Zr₆PtCl₁₅ in Im3̄m / r²SCAN+rVV10 / volume 25.0 Å³/atom
HCl in Cmc2₁ / r²SCAN+rVV10 / electrons per atom (filled shells, H 1s) 0.4 / band centre from the valence band top (filled shells, H 1s) -4.70 eV / electrons per atom (filled shells, Cl 3p) 5.3 / band centre from the valence band top (filled shells, Cl 3p) -1.66 eV
SnBaO₃ in C2/c / r²SCAN + spin-orbit coupling / r2SCAN gap with the coupling 3.16 eV [experiment: SnBaO3 (perovskite, Pm-3m): band gap = 3.1 eV]
La3Y2Sb3 in P63/mcm, 121Sb Mössbauer spectrum / r²SCAN+rVV10 / isomer shift against InSb (Sb) 1.39 mm/s / quadrupole coupling (Sb) 3.34 mm/s / field gradient Vzz (Sb) -7.62 ×10²¹ V/m²
Ga₃Zn₄Y in P4/mmm / DFT-r2SCAN / interband ε2 (3 eV) 22 / interband ε2 (5 eV) 5.9
Pd₈VMg₂ in C2/m / DFT-r2SCAN / magnetic moment 0.00 μB/atom
Sr2CaReO6 in P21/c / DFT-HSE06 / theoretical least direct gap 1.08 eV
LiCeO2 in P21/c / r²SCAN+U / bulk modulus 110 GPa
Mo₂V₂O₁₁ in R3̄m / DFT-HSE06 / theoretical band gap 1.76 eV
BaAsS₂ in C2 / r²SCAN+rVV10 / quadrupole coupling size (As) 148 MHz / highest NQR line (As) 76.6 MHz
Ba₃NSe in C2/c / r²SCAN+rVV10 / shear modulus 10.8 GPa / Young's modulus 28.2 GPa / Poisson ratio 0.30 / density 4.68 g/cm³ / hydrostatic bulk modulus 22.2 GPa / universal anisotropy index 0.82
Nb₈Hf in C2/m / DFT-r2SCAN / electrons per atom (filled shells, Hf 5d) 2.9 / band centre from the Fermi level (filled shells, Hf 5d) -1.59 eV / electrons per atom (filled shells, Nb 4d) 4.3 / band centre from the Fermi level (filled shells, Nb 4d) -1.64 eV
Sn₂Mg₆Ge in Immm / DFT-r2SCAN / mean Bader basin volume (Mg) 7.9 Å³ / mean Bader basin volume (Sn) 59.5 Å³ / mean Bader basin volume (Ge) 52.6 Å³
BaCaBO₃F in Cm / DFT-HSE06 / theoretical band gap 5.64 eV
CoPt8 in I4/mmm / DFT-r2SCAN / theoretical band gap with spin-orbit coupling 0.00 eV
Sn₂CoY₃ in Pnma / DFT-r2SCAN / mean Bader charge (Y) 1.53 e / mean Bader charge (Co) -1.00 e / mean Bader charge (Sn) -1.80 e